Calculated properties

Compound  System  Method  Remark  Base-10 logarithm of the equilibrium fractional coverage of the intact adsorbate at 250 °C, without reactions
low-cristobalite SiO2(101) carrying 4.9 Si-H moieties per nm²  RuO4 adsorbed, 1.63 nm² periodic slab, gas held at 10 Pa  transition-state theory on rev-vdW-DF2//r2SCAN+rVV10  not checked against measurements; a lower, reacted state exists  -9.5